Simulation summary

1. amorphous In-Ga-Zn oxide (In:Ga:Zn = 1:1:2), O atom (bonded to 2 In, 1 Ga and 1 Zn; 2.94 Å from the defect) at interstitial H (charge -1; as H on metal; nearest metals Zn at 1.7 Å, In at 2.1 Å, Zn at 2.3 Å, Ga at 2.6 Å and In at 3.2 Å): r²SCAN (remark: such values missed their lab check; a learned potential made the glass; usually not the lowest form at this charge) ¹⁷O QCC (C_Q) 2.68 MHz, EFG asymmetry parameter η 0.67
2. transition state in the aqueous cleavage of the Si-O bond of SiH3-OSiH3 (a cluster model of hydrogen silsesquioxane) by water (helped by H3PO4), 3 further explicit waters, etchant at 1 mol/L, direct path with no adduct; at this point: Si-O forms, Si-O breaks and 3 H transfers: ωB97M-V/SMD//B3LYP-D4 WBI of the Si–O bond to the leaving group 0.32, central Si atomic charge (IAO) 0.98 e, intrinsic atomic orbital (IAO) charge of the departing oxygen -0.86 e, Wiberg index for the partially formed Si-O bond 0.48
3. a-Al₂O₃ (7.2 OH/nm²), reaction O-H* + HfI4 → O-HfI3* + HI, 1.11 nm² cell, gas at 10 Pa: transition-state theory on rev-vdW-DF2//r2SCAN+rVV10 (remark: this method missed its lab check on sticking probabilities; a higher saddle may lie on the way; a lower path may exist; includes a surface proton's move; one patch of a glass that a learned potential made; other bonds change too; the slab has a lower form) Arrhenius activation energy for reaction from the adsorbed state (250 °C) 0.65 eV, common logarithm of the forward reaction rate coefficient (per second, from the adsorbed state) at 250 °C 6.2
4. clean TiN(100) surface, tricarbonyl(trimethylenemethane)ruthenium adsorbed on a full inhibitor layer of CF3COOH (bound by CF3COOH → C2O2F3* + ½ H2; 5.6 per nm²), less one molecule per cell,, 1.78 nm² cell, gas at 10 Pa: transition-state theory on r2SCAN+rVV10 (remark: not checked against measurements; its electronic state is in doubt; with estimated vibrations) common logarithm of the fraction of sites occupied by the intact molecule at equilibrium at 250 °C, disregarding reactions -7.8
5. clean Ru(0001), reaction Ru(EtCp)2 → C14H17Ru* + H* (by C-H scission; Ru(EtCp)2 = bis(ethylcyclopentadienyl)ruthenium) at a full inhibitor layer of pyridine (bound by pyridine → pyridine*; 2.5 per nm²), 1.57 nm² cell, gas at 10 Pa: transition-state theory on optB88-vdW//r2SCAN+rVV10 (remark: not checked against measurements; other bonds change too; the inhibitors move aside, over an unknown barrier; with estimated vibrations) Arrhenius activation energy for reaction from the adsorbed state (250 °C) 1.05 eV, common logarithm of the forward reaction rate coefficient (per second, from the adsorbed state) at 250 °C 2.7, log10(k_rev/s⁻¹) at 250 °C 7.1, decadic logarithm of the reaction probability per incident molecule at 250 °C -6.4
6. AlF₂I/RhAl(110) with mixed Al/Rh termination: optB88-vdW//rev-vdW-DF2 (remark: the same calculation in rev-vdW-DF2 missed its lab check on binding energies; a pose with a barely broken bond is lower; some starts fell apart, so it may be short-lived) harmonic ΔG_ads at 200 °C, 10 Pa -0.75 eV, harmonic ΔG_ads at 300 °C, 10 Pa -0.47 eV, harmonic ΔG_ads at 400 °C, 10 Pa -0.20 eV
7. [Y(C₂H₄NO₂)(H₂O)₆]²⁺ dissolved in water, dodecahedral, singlet, ligand bound by 1 amine N and 1 carboxyl O; ligand, in any protonation state: glycinate: ωB97M-V/SMD//B3LYP-D4 with 12 explicit outer waters Σq_IAO(outer H2O) 0.57 e
8. GeSi3 [P-4m2], Gd on Ge's site, an ordered alloy: HSE06 (remark: may be too deep; this method missed its lab check; 4f levels left out) transition level ε(-1/0) measured from the VBM 0.43 eV, transition level ε(-1/0) measured down from the CBM 0.50 eV
9. an O vacancy with added NH near the interface of amorphous Al2O3 on amorphous InGaZnO4, 0.2 Å into the amorphous InGaZnO4 from interface 1: TASK (remark: one site in one model; a metastable level in HSE06; includes a wider rearrangement of the stack; the same calculation in HSE06 missed its lab check) E_t − E_v (+2/+1), a-InGaZnO₄ 1.26 eV
10. FeSi-type PtAl: r2SCAN with spin–orbit coupling (remark: not checked against measurements) electron-phonon interaction constant lambda 0.173, transport electron-phonon coupling constant λ_tr 0.187, logarithmic average phonon frequency ω_log 16.3 meV
11. Si(100)-(2×1):H with one H bonded to each Si of every dimer, band of the Hf-N stretch of N bonded to two C and Hf (mixed with the rock of CH3 bonded to N; 2 modes per cell) at the reacting site after the step Si-H* + HfCp(NMe2)3 → Si-Hf(C5H5)(NMe2)2* + HNMe2, 1.2 nm² cell: rev-vdW-DF2 (remark: the product may have lower forms) intensity-weighted band centre (harmonic) 526 cm-1
12. tellurantimony (Sb₂Te₃), Sn_Sb center: DD-RSH-CAM (remark: this method missed its lab check) highest thermodynamically stable charge state 0.00 e, minimum stable charge q_min -1 e
13. chlorine transfer from adsorbed TiCl₃ to the Si-terminated TiSi(210) surface (b < c < a setting) to form adsorbed TiCl₂: r2SCAN+rVV10//rev-vdW-DF2 (remark: this method puts whole depositions too far uphill) energy of reaction with all species adsorbed separately 0.50 eV
14. non-crystalline In–Ga–Zn oxide with [In]:[Ga]:[Zn] = 3:1:2, Ga atom (bonded to 5 O at 1.88 to 2.09 Å), defect-free, quenched sample 1: LAK on r2SCAN geometries (remark: such values missed their lab check; a learned potential made the glass) nuclear quadrupole coupling constant C_Q of ⁷¹Ga -18.7 MHz
15. 3C-SiC [No. 216], Li_Si center, neutral, 3 unpaired electrons, 1e20 defects/cm³: PBEsol (partly with r2SCAN force constants) + T-matrix and Boltzmann transport (remark: the same calculation in r2SCAN missed its lab check; leaves out scattering by the defect's spin or reorientation; may not be converged in the phonon mesh; the change in the bonds probably reaches beyond the atoms calculated; from a small supercell, whose images affect the defect strongly) lattice thermal conductivity κ_L at 300 K for a boundary mean free path of 20 nm 27.7 W/(m·K), lattice thermal conductivity κ_L at 300 K for a boundary mean free path of 100 nm 58.3 W/(m·K), lattice thermal conductivity κ_L at 300 K for a boundary mean free path of 1000 nm 103 W/(m·K)
16. the aqueous reaction H2O2 + Hf(OH)3(OAl(OH)2(H2O)) → Hf(OH)3(OOH) + Al(OH)3(H2O), undissociated molecules at 1 mol/L in pure water, no explicit solvent: ωB97M-V/SMD//B3LYP-D4 (remark: checked against only a few measurements) reaction Gibbs energy Δ_rG at 25 °C 10.3 kJ mol⁻¹, electronic reaction energy 26.8 kJ mol⁻¹
17. clean Cu(111), N atom (bonded to 2 C and Hf, and to Cu of the surface; one of 3 alike) of intact adsorbed HfCp(NMe2)3, coverage 0.67 per nm²: r2SCAN ΔSCF on r2SCAN+rVV10 geometries (remark: its lab check passed, but had no case like this) BE(N 1s) relative to the Fermi edge with single-line experimental calibration 398.55 eV
18. SiHF₃* → SiHF₂* + F* on the Si-terminated NbSi₂(10-12) surface: rev-vdW-DF2 (remark: not checked against measurements) energy of reaction with all species adsorbed separately -0.30 eV
19. the aqueous reaction H2O + H4O6Si2 (SMILES O[Si]1(O)O[Si](O)(O)O1) → Si(OH)3(OSi(OH)3), undissociated molecules at 1 mol/L in pure water, no explicit solvent: ωB97M-V/C-PCM//B3LYP-D4 (remark: checked against only a few measurements) reaction Gibbs energy Δ_rG at 25 °C -78.4 kJ mol⁻¹
20. Mo(CH2CCH2)Cp(CO)2 adsorbed on Mo(321): rev-vdW-DF2 (remark: this method missed its lab check) E_form using solid Mo and CH₄, H₂O and H₂ gases as references 7.08 eV
21. anatase TiO₂(101) after O-to-F exchange of 1.7 O atoms/nm² (2 F per O removed), starting from the clean surface, 1.16 nm² cell: r2SCAN+rVV10 E_HOMO of the slab (vs. vacuum level) -8.47 eV, conduction band minimum of the slab relative to vacuum -5.71 eV
22. H interstitial in amorphous Sn-Zn-O (Sn:Zn = 1:2), charge 0, with H bonded to Zn at 1.67 Å, and 2.53 Å from the nearest O: r²SCAN (remark: a learned potential made the glass) Bader charge on H -0.08 e
23. Zn-substituted rutile TiO₂ (16-f.u. supercell, 1 Zn_Ti, 1 oxygen vacancy), lowest arrangement found, stress-free, space group Cm, the ideal rutile cell's axes a ≤ b, single domain at 0 K and fixed strain: PBEsol (remark: the same calculation in r2SCAN+rVV10 missed its lab check; seems to include a switch that may be irreversible; the cell is polar, so this may be a frozen ferroelectric's response; undoped rutile TiO2 comes out much too soft) relative permittivity ε_r in the c direction from the D–E chord between ±1 MV/cm 280, P(1 MV/cm) − P(0) along c in the stiffer sense 12.83 μC cm⁻², stored energy density U for a 1 MV/cm field in the less polarizable sense of the c axis 5.66 J/cm³, P(1 MV/cm) − P(0) along c in the softer sense 36.63 μC cm⁻², stored energy density at 1 MV/cm along c (softer field polarity) 11.40 J/cm³
24. amorphous InGaZnO4 of low density (5.53 g/cm³), O atom (bonded to 2 In and 2 Zn; 2.81 Å from the defect) at an O vacancy (charge 0; the missing O was bonded to 2 In, 1 Ga and 1 Zn; nearest metals Ga at 1.4 Å, Zn at 1.6 Å, In at 2.5 Å, In at 2.9 Å and Ga at 3.1 Å): LAK on r2SCAN geometries (remark: such values missed their lab check; a learned potential made the glass) ¹⁷O QCC (C_Q) -2.09 MHz
25. non-crystalline In–Ga–Zn oxide with [In]:[Ga]:[Zn] = 1:1:4, Zn atom (neighbours O at 1.93, 1.98 and 2.02 Å; nearest metal Zn at 2.93 Å; 1.89 Å from the defect) with the most spin in its sphere at an O vacancy (charge +1; the missing O was bonded to 4 Zn; nearest metals Zn at 1.9 Å, Zn at 1.9 Å, Zn at 2.7 Å, Zn at 2.7 Å and Zn at 3.4 Å): LAK on r2SCAN geometries (remark: not checked against measurements; a learned potential made the glass; it may ionize in a larger cell; the isotropic part lacks core polarization; this form is never the stable one in HSE06) isotropic value of the ⁶⁷Zn hyperfine A tensor 393 MHz, ⁶⁷Zn hyperfine principal value (smallest in magnitude) 382 MHz, ⁶⁷Zn hyperfine coupling A_yy (intermediate-magnitude principal value) 383 MHz, ⁶⁷Zn HFC tensor principal value of greatest magnitude 416 MHz
26. aqueous conversion of [Co(C6H5O2)(H2O)4]⁺ (octahedral, quartet, ligand bound by 1 phenolic O and 1 phenolic OH, protonated at coordinated phenolic O) to [Co(C6H5O2)(H2O)5]⁺ (octahedral, quartet, ligand bound by 1 phenolic O, protonated at phenolic O), balanced by liquid water; ligand, in any protonation state: catecholate: LC-ωPBE-D3(BJ)/SMD//B3LYP-D4 with no outer waters (remark: not checked against measurements) standard-state Gibbs free energy change (25 °C) 8.1 kJ mol⁻¹
27. La–Ge co-doped polar o-phase Hf₀.₅Zr₀.₅O₂ (Pca2_1) with La on 6.25% and Ge on 3.12% of cation sites, compensated by vacancies on 1.56% of O sites, stress-free, one quasi-random Zr15Hf14La2GeO63 cell, single domain, axis 1 the long one and 3 along the polarization as counted from fluorite: r²SCAN (remark: not checked against measurements) C44 78 GPa, C55 66 GPa, C66 102 GPa
28. gaseous PhNO2, name: nitrobenzene: ωB97X-D3(BJ) Hirshfeld charge per O atom -0.19 e, Hirshfeld charge on N 0.22 e, Hirshfeld partial charge on the carbon bearing no hydrogen 0.02 e, Hirshfeld charge on each CH group 0.04 e
29. aqueous conversion of [ScF2(H2O)4]⁺ (octahedral, singlet) to [ScF2(H2O)5]⁺ (pentagonal bipyramidal, singlet), balanced by liquid water: r2SCAN-D4/SMD//B3LYP-D4 with no outer waters (remark: not checked against measurements) standard-state Gibbs free energy change (25 °C) 14.8 kJ mol⁻¹
30. TaB2 [P6/mmm], H trapped at a vacancy of B, H next to 3 Ta and 4 B: r2SCAN+rVV10 on rescaled r2SCAN geometries (remark: not checked against measurements; the real crystal is probably full of vacancies, unlike this ideal one) binding energy E_b between the vacancy and the H interstitial (zero-point vibrations omitted, positive if binding is favourable) 1.60 eV, H–vacancy binding energy (relative to interstitial H, positive for attraction, with r2SCAN ZPE correction) 1.61 eV
31. free pair of neutral phosphorus and silver atoms, lowest electronic state found, classical scattering by the repulsive part of the potential, by centre-of-mass energy: scalar-relativistic Hartree-Fock (remark: not checked against measurements) momentum-transfer cross section at 100 eV 3.74 Å², momentum-transfer cross section at 300 eV 2.34 Å², momentum-transfer cross section at 1000 eV 1.21 Å², momentum-transfer cross section at 3000 eV 0.583 Å²
32. clean Cu₂O(111) surface, ligand transfer O* + SOCl2 → O-SOCl* + Cl*, which hands Cl to a top Cu atom (originally bonded to 1 O), 1.24 nm² cell: rev-vdW-DF2//r2SCAN+rVV10 (remark: not checked against measurements; a higher saddle may lie on the way; a lower path may exist; the path was followed in a higher electronic state; the saddle covers only a later part of the step; the saddle covers only part of the step; the saddle may be that of another motion) activation barrier in the reverse direction 0.85 eV